bond-breaking step MoO2Br2* → MoO2Br* + Br* on bromine-precovered molybdenum (321), 6.3 Br nm⁻², 1.11 nm² of surface per periodic cell by optB88-vdW//rev-vdW-DF2 (remark: the same calculation in rev-vdW-DF2 missed its lab check on clean surfaces' barriers; the saddle has no imaginary mode on a rigid slab; the layer rearranges into a higher form than its reference, and a lower one may exist) → transition-state energy relative to the gas-phase reactant -3.03 eV
orthorhombic ZnMgO2 (space group Pmc21, #26), niobium at the magnesium position, chemically ordered alloy by HSE06 (remark: a less sure level; may be too deep; less sure for a partly filled d or f shell; the host's gap may be too narrow) → charge-state transition level (2+/+) referenced to the VBM 3.56 eV, charge-state transition level (2+/+) under the CBM 0.31 eV
otherwise hydrogen-terminated Ge(001) 2x1 surface, reaction I* + H* → HI(g) (recombinative desorption) at the two atoms of one dimer (Ge-I and Ge-H), cell cross-section 2.56 nm² parallel to the surface by rev-vdW-DF2//r2SCAN+rVV10 (remark: not checked against measurements) → E_rxn to fully separated products 2.02 eV
ZrHfO4 (space group Pc, #7), tungsten–hydrogen complex (W_{Hf}–H_{i}), polar orthorhombic phase, Hf and Zr in alternate (001) planes, charge 0, C1 symmetry, atom: the defect's H, with 1 W, 2 O and 1 Zr as neighbours by r2SCAN → Einstein frequency along the stiffest axis (all other atoms fixed) 2083 cm^-1, ν̃_E (intermediate-stiffness axis, all other atoms fixed) 1248 cm^-1, Einstein-oscillator wavenumber ν̃_E for one atom vibrating along its axis of smallest force constant in an otherwise rigid lattice 1185 cm^-1
a-AlN, reaction Al-N + H2S → Al-SH + H-N of one molecule with one Al-N bond, single representative site, r(Al–N) = 1.9 Å, 4 N on the attacked Al, 4 Al on the leaving N, angles to the bond 112°/116°/121° by r2SCAN on r2SCAN+rVV10 geometries (remark: the same calculation in r2SCAN+rVV10 missed its lab check on reaction energies; a learned potential made the glass; other bonds change too; the search is unsure in glasses with a metal; the molecule falls apart with no barrier; the attacked bond doesn't fully break) → reaction energy ΔE referenced to the isolated molecule and the bare glass, negative if favorable 4.02 eV
wz-CdS (P6_3mc) with 2.78% Br substitution on the S sublattice, 5.5×10²⁰ cm⁻³, periodic impurity array (q = 0), undoped r2SCAN+rVV10 latt. params., w/o SOC by r2SCAN (remark: not checked against measurements) → n/ND 1
ZnO:H (P6₃mc) with [H] = 5.9×10²⁰ cm⁻³ (1.39% of O sites), periodic dopants in the neutral charge state, lattice vectors of the r2SCAN-relaxed undoped host, spin-orbit effects omitted by r2SCAN (remark: not checked against measurements) → folding-corrected band slope dE/dk at the Fermi surface relative to the undoped band's 0.93, spectral weight of the unfolded band at the Fermi surface 93 %, H contribution to the band at the Fermi level 0.5 %, projection of the pristine host band onto the atom the dopant replaces, at the Fermi surface 0.8 %
a-In-Zn-O (cation ratio In:Zn = 1:3), O atom (bonded to 2 In and 2 Zn; 3.47 Å from the defect) at an O vacancy holding one H (charge -1; as H on metal; the missing O was bonded to 3 In and 1 Zn; nearest metals In at 1.6 Å, In at 2.0 Å, Zn at 2.3 Å, In at 2.7 Å and In at 3.6 Å) by r2SCAN (remark: such values missed their lab check; a learned potential made the glass; it may ionize in a larger cell; metals trap two of the electrons, and in HSE06 such forms are almost never as stable as charge +1) → C_Q(¹⁷O) 1.61 MHz, EFG tensor asymmetry 0.87
Al2MgO4 spinel, bismuth at the aluminum position by HSE06 (remark: a charge may not be stable) → photoluminescence linewidth at 300 K for recombination of a conduction-band electron with the defect in charge state +1 0.78 eV
a-In-Ga-O (cation ratio In:Ga = 1:2), O atom (bonded to 1 In and 2 Ga; 2.91 Å from the defect) at an O vacancy holding one H (charge -1; as H on metal; the missing O was bonded to 1 In and 3 Ga; nearest metals Ga at 1.7 Å, Ga at 1.9 Å, Ga at 2.2 Å, In at 2.5 Å and Ga at 3.4 Å) by r2SCAN (remark: such values missed their lab check; a learned potential made the glass; it may ionize in a larger cell; metals trap two of the electrons, and in HSE06 such forms are almost never as stable as charge +1; the sign means little, as η is near 1) → C_Q(¹⁷O) 4.73 MHz, EFG tensor asymmetry 0.93
clean Cu(111), one impact of a neutral 50 eV Ar atom, angle to normal: 30°, impact parameters: 0.44 Å and 1.77 Å (two top-layer Cu atoms), slab temperature: 0 K, time: at max. force on projectile by RPBE on r2SCAN geometries (remark: not checked against measurements; one trajectory, not a mean) → P.E. w.r.t. the resting slab and a non-interacting projectile 28.59 eV
amorphous 1:2:1 indium-gallium-zinc oxide, nearest metal to an H on metal at interstitial H (charge -1) by r2SCAN ΔSCF (remark: not checked against measurements; a learned potential made the glass; without the cell's charged background, about 0.2 eV higher per unit of positive charge; most sites include a lasting rearrangement of the glass; most sites probably have a lower form) → mean Ga 2p core-level binding-energy shift over 15 Ga sites (relative to the Ga mean in the defect-free film) -0.30 eV, ΔEB(Ga 2p) relative to the Ga average in the defect-free film (minimum of 15 Ga sites) -0.74 eV, Eb(Ga 2p, highest of 15 Ga sites) − Eb(Ga 2p, defect-free film mean) 0.30 eV, relative Ga 2p binding energy (Ga mean in the defect-free film set to zero), mean across the 7 sites with 3 O + 1 H coordination -0.29 eV, relative Ga 2p binding energy (Ga mean in the defect-free film set to zero), mean across the 8 sites with 4 O + 1 H coordination -0.30 eV, mean Zn 2p core-level binding-energy shift over 12 Zn sites (relative to the Zn mean in the defect-free film) -0.03 eV
α-Al2O3 (space group R-3c, #167), yttrium–zinc complex (Y_{Al}–Zn_{Al}), most stable geometry for each charge state by DD-r2SCAN (remark: not checked against measurements) → charge-state transition level (+/0) referenced to the VBM 1.67 eV, pressure coefficient of the (+1/0) transition level relative to the valence band maximum -11 meV/GPa, pressure coefficient of the (+1/0) transition level relative to the conduction band, as depth below the CBM 61 meV/GPa
reaction RhF5* → RhF4* + F* on Si-terminated MnP-type RhSi(011) (axes b < a < c) precovered with 7.6 F per nm², 1.58 nm² of surface per periodic cell by r2SCAN+rVV10//rev-vdW-DF2 (remark: the same calculation in rev-vdW-DF2 missed its lab check on clean surfaces' barriers; the surface itself rearranges; an adsorbed state may be short-lived; the layer rearranges into a higher form than its reference, and a lower one may exist; the search may have missed a lower arrangement of the layer) → activation barrier for the back reaction starting from separately adsorbed products 3.78 eV
splitting of adsorbed H2 into 2 adsorbed hydrogen atoms on the iridium (111) surface carrying 7.8 CO species per square nanometer, 1.03 nm² of surface per periodic cell by harmonic transition-state theory on r2SCAN+rVV10//rev-vdW-DF2 (remark: the same calculation in rev-vdW-DF2 missed its lab check on clean surfaces' barriers; DFT didn't follow the whole path) → log10 of the forward rate coefficient in s⁻¹ at 200 °C 10.5, log10 of the forward rate coefficient in s⁻¹ at 300 °C 10.6, log10 of the forward rate coefficient in s⁻¹ at 400 °C 10.7, log10 of the backward rate constant in site⁻¹ s⁻¹ at 300 °C and unit coverages 5.4, log10 of the probability of reaction per impinging gas molecule at 300 °C, provided the layer does not block it -1.6
V_S + 2F defect close to the a-HfO2/1L-MoS2 interface, distance to interface 1 = 1.5 Å, in 1L-MoS2 by HSE06+D3(BJ) (remark: one site in one model; the defect moves or rebonds away from this site) → net spin polarization N↑ − N↓ in charge state +2 0.00 μ_B